Calculated properties

Q: What does r²SCAN give for As substituting for Si at the Σ5 (210)[001] symmetric tilt grain boundary in diamond-cubic Si (substituting for Si 3.6 Å from the boundary plane, charge +1, one solute atom per 0.99 nm²) (remark: not checked against measurements; no finite-size charge correction)?
A: The solute segregation energy, referenced to a substitutional site in bulk Si (negative values favour segregation) is 0.02 eV.